Computed values

GGA-PBEsol run on Pt2Ni, slab model of the (0001) surface, film thickness ~13 Å, {111}-oriented with respect to the parent cubic axes, Ir in place of the outermost Pt finished: mean distance to the nearest neighbour = 2.540 Å, height between the outermost atoms = 10.45 Å, distance from a replaced site to the nearest atom of the rest of the film = 2.511 Å
GGA-PBE run on GaN (gallium(III) nitride), (10-10) face, d_slab = 11.2 Å finished: mean distance to the nearest neighbour = 1.913 Å, distance between the film's outermost nuclei = 9.257 Å, shortest distance between two atoms = 1.830 Å